r2SCAN predicts that W solute at a Σ17 [001](410) symmetric tilt GB in fcc Cu (solute on the Cu site 3.2 Å away from the interface plane, boundary area of 0.79 nm² per solute atom) (remark: this method missed its lab check) has a segregation energy from a substitutional site in bulk Cu (negative if bound) of -0.17 eV.